Task: estimate the r2SCAN meta-GGA result for the (001) facet of kusachiite (Bi$_{2}$CuO$_{4}$).
Answer: H$_{2}$O adsorption energy (r2SCAN) -0.52 eV

Task: estimate the r2SCAN meta-GGA result for the (001) facet of orthorhombic TmFe2Al in No. 51 (remark: on (001), with the saddle 0.51 eV below the gas).
Answer: dissociative adsorption barrier of gas-phase H$_{2}$O (r2SCAN) 0.00 eV

Q: What does RPBE give for the (10-1) facet of monoclinic intermetallic In$_{5}$Sn$_{6}$ in C2/m?
A: The γ$_{surf}$ is 0.2 J m-2.

Task: estimate the an optimally tuned hybrid (PBE-based) result for Li2BeSiO4 in C2221.
Answer: min. direct gap minus E$_{g}$ (optimally tuned hybrid DFT) 0.00 eV, short-range HFX fraction α$_{SR}$ (tuned) 37.1 % and position variance ⟨r²⟩ − ⟨r⟩² of the tuning Wannier function 0.83 Å²

Q: What does r²SCAN+rVV10 give for monoclinic Sr2CdWO6 in No. 14?
A: The self-trapped electron level depth is 1.49 eV and the energy gain on self-trapping of an excess electron is 0.55 eV.

Task: estimate the r2SCAN meta-GGA result for Er7PtS5 in Cmcm.
Answer: formation energy per atom -2.0 eV atom⁻¹

Q: What does HSE06 hybrid DFT give for rhombohedral scandium indium sulfide (Sc$_{3}$InS$_{6}$) in R3?
A: The formation energy per atom is -1.7 eV atom⁻¹.

Q: What does r²SCAN+rVV10 give for monoclinic ordered AuGaTe$_{1.5}$Se$_{0.5}$ in C2?
A: The formation energy per atom is -0.2 eV atom⁻¹.

Q: What does r2SCAN meta-GGA give for the (10-10) facet of hexagonal GdCu$_{5}$?
A: The H$_{2}$O adsorption energy (r2SCAN) is -0.91 eV, the NH$_{3}$ adsorption energy (r2SCAN) is -0.95 eV and the r2SCAN adsorption energy difference (H$_{2}$O minus NH$_{3}$) is 0.035 eV.

Q: What does r²SCAN+rVV10 give for Aurivillius-phase SrBi2Ta2O9 in Cmc21?
A: The electron effective mass for density of states calculations is 1.14 m0, the valence-band DOS effective mass is 6.64 m0, the minimum energy separation to the next conduction band for states near the CBM is 0.07 eV, the minimum directional electron effective mass is 0.35 m0, the energy separation between the CBM and the opposite-spin conduction band edge is 0.00 eV and the splitting between the lowest and next conduction bands at the conduction band minimum is 0.08 eV.

Task: estimate the r2SCAN meta-GGA result for the (114) facet of scheelite-type LuVO$_{4}$.
Answer: γ$_{surf}$ 1.0 J m-2

Task: estimate the r²SCAN+rVV10 result for triclinic strontium magnesium zinc telluride (SrMg$_{8}$Zn$_{3}$Te$_{12}$) in P1.
Answer: modulus of rigidity 12 GPa and elastic modulus 32 GPa